Computed values

Calculations on Au on Si's site next to interstitial Li in diamond cubic Si (Fd-3m) (charge -1, spin 1/2, about C1 symmetry, nucleus: Si with 4 Si at 2.36 to 2.37 Å, 3.86 Å from the atom with the most spin) with PBEsol on HSE06 geometries (remark: the isotropic part lacks core polarization) yield an isotropic ²⁹Si hyperfine parameter A$_{iso}$ of -23.7 MHz and a ²⁹Si dipolar hyperfine coupling T (A∥ = a$_{iso}$ + 2T) of -3.79 MHz.

Calculations on the complex formed by carbon on the silicon site and a substitutional magnesium impurity at the silicon site (CSi–MgSi) in 4H-SiC (4H polytype, charge 0, spin 1, on the hexagonal site of Si and the quasi-cubic site of Si, about C1 symmetry, nucleus: Si with 4 C at 1.86 to 1.89 Å, 1.86 Å from the atom with the most spin) with r2SCAN on HSE06 geometries (remark: the ground state is unsure; the isotropic part lacks core polarization) yield an isotropic ²⁹Si hyperfine parameter A$_{iso}$ of 16.5 MHz and a ²⁹Si dipolar hyperfine coupling T (A∥ = a$_{iso}$ + 2T) of 0.34 MHz.